## ordered Ba0.5Sr0.5LaAu4 (Immm, orthorhombic)
r2SCAN results
mean distance from Sr to its 14 nearest neighbours: 3.547 Å